Simulation summary

* monoclinic SnAlF₅ [P2/c], (010) slab: DFT (r2SCAN) surface energy 0.0 J/m²